Calculated properties

We ran r²SCAN ΔSCF on r²SCAN+rVV10 geometries on an O atom (bonded to O, and to Si of the surface; one of 2 alike) of intact adsorbed O3 on bare (010) surface of NiSi (space group Pnma, b < a and b < c) (coverage 0.89 per nm²) (remark: not checked against measurements; the thin slab distorts; the surface is metastable, as it has a lower form; at best metastable, as a reacted form is lower) and found that its core-level O 1s binding-energy shift (relative to O bonded to O in gaseous O3, after adding the adsorbate-free surface's work function) is -5.68 eV, its initial-state part of the O 1s shift (relative to O bonded to O in gaseous O3, after adding the adsorbate-free surface's work function) is -1.49 eV and its final-state (screening) part of the O 1s shift (relative to O bonded to O in gaseous O3, after adding the adsorbate-free surface's work function) is -4.19 eV. When cyclo[C(CH2CH3)CH2CH2CHCHCH] adsorbed on Ru(10-15) is calculated with detailed balance with unit sticking on optB88-vdW//rev-vdW-DF2 (remark: the same calculation in rev-vdW-DF2 missed its lab check on binding energies), the log10 of the desorption rate constant in s⁻¹ (200 °C) is -14.3, the log10 of the desorption rate constant in s⁻¹ (300 °C) is -8.6 and the log10 of the desorption rate constant in s⁻¹ (400 °C) is -4.6. We ran PBEsol on random vacancies on the Ti sublattice of titanium(III) nitride (TiN) (space group Fm3̄m) (2.9 per 100 lattice sites, or 6% of the Ti sites) and found that its density is 5.31 g/cm³ and its volume change from the perfect crystal with as many sites (uncertain by 0.5 points or more) is -0.9 %. We ran ωB97X-D3(BJ) on gaseous CuCp(C2Me2)⁻ (doublet, anion of: (2-butyne)(cyclopentadienyl)copper) (remark: the ion is at best metastable) and found that its Hirshfeld charge on the Cu atom is 0.32 e, its Hirshfeld charge on the cyclopentadienyl ligand is -0.71 e, its Hirshfeld charge on the 2-butyne ligand is -0.60 e, its Hirshfeld spin population on the Cu atom is 0.07, its Hirshfeld spin population on the cyclopentadienyl ligand is 0.02 and its Hirshfeld spin population on the 2-butyne ligand is 0.9. We ran DD-r²SCAN on Cl on O's site next to interstitial O in alpha-Al2O3 (space group R-3c) (in its lowest form at each charge) (remark: not checked against measurements) and found that its lowest principal value of the elastic dipole (positive if it expands the crystal) (charge -1, Fermi level at the valence band top) is 21.6 eV, its middle principal value of the elastic dipole (positive if it expands the crystal) (charge -1, Fermi level at the valence band top) is 40.8 eV and its highest principal value of the elastic dipole (positive if it expands the crystal) (charge -1, Fermi level at the valence band top) is 48.8 eV. We ran r²SCAN+rVV10 on single Bi atom on freestanding 1T-ZrS₂ monolayer with one S vacancy in the top S layer (where it lands from below) (remark: this method missed its lab check) and found that its height above the sheet's mid-plane is -2.17 Å. When the reaction O-H* + TiCl4 → O-TiCl3* + HCl on model native oxide of Cu: Cu₂O(100), bridging OH coverage 5.6 per nm² (1.43 nm² cell) is calculated with rev-vdW-DF2//r²SCAN+rVV10 (remark: r2SCAN+rVV10 missed its lab check on barriers), the transition-state energy (relative to the separated reactants) is -0.41 eV. When a random distribution of interstitial boron in aluminium (Al) (space group Fm3̄m) (2.9 per 100 lattice sites) is calculated with PBEsol, the shortest distance from B to the nearest B is 3.17 Å, the shortest distance from B to the nearest Al is 2.09 Å and the shortest distance from Al to the nearest Al is 2.70 Å. When the reaction Si-O + HF → Si-F + H-O of one molecule with one Si-O bond in FSG dielectric (SiOF) with [F] = 7 at.% (Si₃₆F₈O₆₈) (at one 1.62 Å bond picked as typical, with the attacked Si bonded to 4 O, and the leaving O to 2 Si at an angle of 150° to the bond) is calculated with rev-vdW-DF2 on r²SCAN+rVV10 geometries (remark: the same calculation in r2SCAN+rVV10 missed its lab check on reaction energies; the glass is a bond-switching model), the reaction energy (from the free gas and the empty glass, negative if favourable) is -0.04 eV. When gaseous Ir(acac)2 (name: bis(acetylacetonato)iridium) is calculated with binary-encounter-Bethe (BEB) theory on Hartree-Fock orbitals with an ωB97M-V threshold (remark: not checked against measurements; Hartree-Fock's electronic state may differ from DFT's), the total electron-impact ionization cross section at 50 eV is 31.1 Å², the total electron-impact ionization cross section at 70 eV is 33.7 Å², the total electron-impact ionization cross section at 100 eV is 33.5 Å², the total electron-impact ionization cross section at 200 eV is 27.5 Å², the total electron-impact ionization cross section at 500 eV is 16.6 Å² and the total electron-impact ionization cross section at 1000 eV is 10.2 Å². We ran r²SCAN+rVV10 on the reaction Si-O + H2O → Si-OH + H-O of one molecule with one Si-O bond in normal-density amorphous SiO₂ generated by bond switching (at one 1.62 Å bond picked as typical, with the attacked Si bonded to 4 O, and the leaving O to 2 Si at an angle of 157° to the bond) (remark: the glass is a bond-switching model) and found that its zero-point correction to the energy of the molecule beside the bond before it reacts (relative to the free gas and the empty glass) is 0.09 eV and its zero-point correction to the reaction energy (from the free gas and the empty glass) is 0.14 eV. We ran LAK on r²SCAN geometries on an O atom (neighbours Ga at 1.94 Å (which has 5 O), In at 2.08 Å (6 O), Zn at 2.12 Å (5 O), In at 2.39 Å (6 O); 2.18 Å from the defect) at an O vacancy (charge +2; the missing O was bonded to 1 In and 3 Zn; nearest metals Zn at 2.0 Å, Zn at 2.1 Å, In at 2.3 Å, Zn at 2.6 Å and In at 3.2 Å) in InGaZnO₄ with an amorphous structure (remark: such values missed their lab check; a learned potential made the glass) and found that its quadrupole coupling C_Q of ¹⁷O is 3.33 MHz and its field-gradient asymmetry η is 0.83.